formula & space group & method & result \\
\hline
PdHg2Tl2Cl8 & C2/m & r²SCAN+rVV10 & E_f -0.97 eV per atom \\
FeSi4P4 & P1 & r2SCAN & total magnetic moment per atom 0.00 μB/atom \\
YNaSe2 & R-3m & r²SCAN+rVV10 & E_f -2.00 eV per atom \\
Al2SiO2N2 & Pm & r2SCAN & E_f -2.23 eV per atom \\